compound	space group	case	functional	remark	result
Ba2In2O5	No. 121	-	PBEsol+D3	-	hole conductivity effective mass (directional harmonic mean) 2.056 m₀
BaNb2O6	C2/m	-	mBJ	doubtful	hole conductivity effective mass (directional harmonic mean) 1.924 m₀
HfPt2S6	R-3	-	rev-vdW-DF2	-	hole conductivity effective mass (directional harmonic mean) 1.267 m₀; VRH shear modulus G 21.43 GPa; polycrystalline Young's modulus (Hill) 54.54 GPa; single-crystal elastic constant C11 121.9 GPa; single-crystal elastic constant C12 42.29 GPa
BaK2HfSe3S	No. 1	-	AM05	doubtful	hole conductivity effective mass (directional harmonic mean) 2.248 m₀
Ga4SiO4	No. 82	-	SCAN+rVV10	-	hole conductivity effective mass (directional harmonic mean) 2.263 m₀
MgPbAsP	I212121	-	AK13	-	hole conductivity effective mass (directional harmonic mean) 0.291 m₀
Li6As2O6SeS	R3	-	PBEsol	-	hole conductivity effective mass (directional harmonic mean) 1.772 m₀
HgAlGaSe2	No. 12	-	PBEsol	-	hole conductivity effective mass (directional harmonic mean) 0.321 m₀; maximum zone-centre vibrational frequency of the computational cell 394.7 1/cm; mixing energy relative to HgGa2Se2 and HgAl2Se2 in the C2/m structure -12.66 meV atom⁻¹
CaSr2As2	P-3m1	-	r2SCAN	-	hole conductivity effective mass (directional harmonic mean) 0.341 m₀
ScCoH6	No. 166	-	PBEsol	doubtful: the gap is so narrow that the bands may be inverted	hole conductivity effective mass (directional harmonic mean) 0.159 m₀
Bi2Sb2S2TeSe3	No. 8	-	r2SCAN+D3(BJ)	doubtful: the gap is so narrow that the bands may be inverted	hole conductivity effective mass (directional harmonic mean) 0.275 m₀
PGaSO6	No. 149	-	PBEsol	-	hole conductivity effective mass (directional harmonic mean) 0.477 m₀
GaAl4N5	No. 87	-	r2SCAN	-	hole conductivity effective mass (directional harmonic mean) 0.587 m₀
GaAl6Sb4As3	No. 160	-	r2SCAN	-	hole conductivity effective mass (directional harmonic mean) 0.227 m₀
Au2ZnSiS2Te2	No. 5	-	r2SCAN+SOC	-	hole conductivity effective mass (directional harmonic mean) 0.738 m₀
Hf2PbGeO8	No. 65	-	MGGAC	-	hole conductivity effective mass (directional harmonic mean) 1.905 m₀
Li3PO4	No. 121	-	r2SCAN+D3(BJ)	doubtful	hole conductivity effective mass (directional harmonic mean) 8.179 m₀
NiSiS3	No. 12	-	EV93	doubtful	hole conductivity effective mass (directional harmonic mean) 2.442 m₀
La2SeSHF	No. 156	1 + 1 superlattice	LDA	-	hole conductivity effective mass (directional harmonic mean) 1.168 m₀
Cd4ZnS4Se	No. 160	-	LMBJ	-	hole conductivity effective mass (directional harmonic mean) 0.552 m₀
OsTlCl6	No. 166	-	r2SCAN	-	hole conductivity effective mass (directional harmonic mean) 1.354 m₀; largest single-site spin moment (m_max) 1.754 Bohr magnetons
La2AlGaO6	No. 148	-	PBEsol+SOC	doubtful	hole conductivity effective mass (directional harmonic mean) 1.611 m₀
Ba3CaSe4	Cmmm	-	mBEEF	-	hole conductivity effective mass (directional harmonic mean) 0.567 m₀
K2SCl4IBr	No. 79	-	PBEsol	-	hole conductivity effective mass (directional harmonic mean) 1.215 m₀; VRH shear modulus G 5.08 GPa; polycrystalline Young's modulus (Hill) 13.46 GPa; maximum zone-centre vibrational frequency of the computational cell 338.1 1/cm; mixing energy relative to K2SCl4Br2 and K2SCl4I2 in the I4/m structure 4.542 meV atom⁻¹; ν_H 0.325